- monoclinic hafnia, Fe_Hf, charge -2, spin 2, about C1 symmetry, nucleus: O with 2 Hf at 1.98 to 2.05 Å and 1 Fe at 2.09 Å, 2.09 Å from the atom with the most spin: DFT-HSE06 isotropic ¹⁷O hyperfine constant A_iso -10.0 MHz, axial component of the ¹⁷O hyperfine tensor, (A∥ − A_iso)/2 -1.50 MHz, ¹⁷O quadrupolar coupling constant CQ -0.93 MHz, ηQ 0.70, spin-up minus spin-down electron count in the atom's Voronoi cell 0.038 electrons, spin-up minus spin-down s occupation in the atom's PAW sphere 0.004 electrons
- HfZrO4 (HZO) (Pc, #7), Cu_Hf, polar orthorhombic phase, Hf and Zr in alternate (001) planes, charge -2, spin 1/2, about C1 symmetry, nucleus: O with 2 Zr at 2.12 to 2.26 Å and 2 Hf at 2.13 to 2.25 Å, 4.45 Å from the atom with the most spin: r2SCAN on HSE06 geometries (remark: in a test radical the isotropic part was over 25% off the all-electron value) isotropic ¹⁷O hyperfine constant A_iso -2.32 MHz, axial component of the ¹⁷O hyperfine tensor, (A∥ − A_iso)/2 -1.07 MHz
- sapphire (aluminum oxide), In_Al, charge -1, spin 1/2, about C3 symmetry, nucleus: O with 4 Al at 1.80 to 2.03 Å, 4.23 Å from the atom with the most spin, mean of 3 alike: PBEsol on HSE06 geometries (remark: this charge is never the stable one) isotropic ¹⁷O hyperfine constant A_iso -15.0 MHz, axial component of the ¹⁷O hyperfine tensor, (A∥ − A_iso)/2 -0.69 MHz, spin-up minus spin-down electron count in the atom's Voronoi cell 0.006 electrons
- zincite (zinc(II) oxide), Mn_Zn, charge +2, spin 3/2, about Cs symmetry, nucleus: O with 1 Mn at 1.77 Å and 3 Zn at 2.13 to 2.15 Å, 1.77 Å from the atom with the most spin: DFT-HSE06 isotropic ¹⁷O hyperfine constant A_iso -2.29 MHz, axial component of the ¹⁷O hyperfine tensor, (A∥ − A_iso)/2 7.57 MHz, ¹⁷O quadrupolar coupling constant CQ -5.09 MHz, ηQ 0.15, spin-up minus spin-down electron count in the atom's Voronoi cell -0.009 electrons, Np↑ − Np↓ in the atom's PAW sphere -0.024 electrons
- HfSiO4 (I41/amd), vacancy of Hf, charge +2, spin 1, about C2 symmetry, nucleus: O with 1 Si at 1.70 Å and 1 Hf at 2.34 Å, with the most spin, mean of 2 alike: r2SCAN on HSE06 geometries (remark: the state is in doubt; in a test radical the isotropic part was over 25% off the all-electron value) isotropic ¹⁷O hyperfine constant A_iso -45.9 MHz, axial component of the ¹⁷O hyperfine tensor, (A∥ − A_iso)/2 -60.7 MHz
- alpha-quartz SiO2 (P3221), N on O's site, charge 0, spin 1/2, about C1 symmetry, nucleus: O with 2 Si at 1.61 Å, 2.79 Å from the atom with the most spin: r2SCAN on HSE06 geometries (remark: in a test radical the isotropic part was over 25% off the all-electron value) isotropic ¹⁷O hyperfine constant A_iso 1.08 MHz, axial component of the ¹⁷O hyperfine tensor, (A∥ − A_iso)/2 -0.78 MHz
- β-gallium(III) oxide (C2/m, #12), Ga_i, charge +2, spin 1/2, about Cs symmetry, nucleus: O with 3 Ga at 1.80 to 1.92 Å, 5.07 Å from the atom with the most spin, mean of 2 alike: PBEsol on HSE06 geometries (remark: this charge is never the stable one) isotropic ¹⁷O hyperfine constant A_iso -7.66 MHz, axial component of the ¹⁷O hyperfine tensor, (A∥ − A_iso)/2 -0.46 MHz, ¹⁷O quadrupolar coupling constant CQ 6.67 MHz, spin-up minus spin-down electron count in the atom's Voronoi cell 0.004 electrons
- MgO (magnesia) (Fm-3m, #225), (V_Mg + H_i) complex, charge 0, spin 1/2, about C4v symmetry, nucleus: O with 5 Mg at 2.14 to 2.23 Å, with the most spin: PBEsol on HSE06 geometries (remark: HSE06, which gave the structure, may spread the hole too far) isotropic ¹⁷O hyperfine constant A_iso -21.1 MHz, axial component of the ¹⁷O hyperfine tensor, (A∥ − A_iso)/2 -66.8 MHz, ¹⁷O quadrupolar coupling constant CQ -7.82 MHz, spin-up minus spin-down electron count in the atom's Voronoi cell 0.458 electrons
- cubic yttria, V_O, charge -1, spin 1/2, about C1 symmetry, nucleus: O with 4 Y at 2.21 to 2.29 Å, 4.54 Å from the atom with the most spin: r2SCAN on HSE06 geometries (remark: in a test radical the isotropic part was over 25% off the all-electron value) isotropic ¹⁷O hyperfine constant A_iso -11.6 MHz, axial component of the ¹⁷O hyperfine tensor, (A∥ − A_iso)/2 -2.81 MHz
- rutile SnO2 (P42/mnm), Mg on Sn's site, charge -1, spin 1/2, about Cs symmetry, nucleus: O with 2 Sn at 2.14 to 2.17 Å and 1 Mg at 2.20 Å, with the most spin: DFT-HSE06 isotropic ¹⁷O hyperfine constant A_iso -50.6 MHz, axial component of the ¹⁷O hyperfine tensor, (A∥ − A_iso)/2 -132 MHz, ¹⁷O quadrupolar coupling constant CQ -14.0 MHz, ηQ 0.38, spin-up minus spin-down electron count in the atom's Voronoi cell 0.904 electrons, spin-up minus spin-down s occupation in the atom's PAW sphere 0.013 electrons
- InGaZnO4 (IGZO) (P2/m, #10), N_i, Ga and Zn ordered in rows, charge +2, spin 1/2, about Cs symmetry, nucleus: O with 1 N at 1.36 Å and 1 Ga at 1.95 Å, 1.36 Å from the atom with the most spin: DFT-HSE06 isotropic ¹⁷O hyperfine constant A_iso -15.6 MHz, axial component of the ¹⁷O hyperfine tensor, (A∥ − A_iso)/2 -22.2 MHz, ¹⁷O quadrupolar coupling constant CQ -11.4 MHz, ηQ 0.11, spin-up minus spin-down electron count in the atom's Voronoi cell 0.113 electrons, spin-up minus spin-down s occupation in the atom's PAW sphere 0.002 electrons
- baddeleyite (zirconium dioxide), (V_O + H_i) complex, charge -2, spin 1/2, on the O site with 4 Zr at a mean 2.21 Å, about C1 symmetry, nucleus: O with 4 Zr at 2.13 to 2.29 Å, 2.29 Å from the atom with the most spin: r2SCAN on HSE06 geometries (remark: in a test radical the isotropic part was over 25% off the all-electron value) isotropic ¹⁷O hyperfine constant A_iso -6.83 MHz, axial component of the ¹⁷O hyperfine tensor, (A∥ − A_iso)/2 -3.07 MHz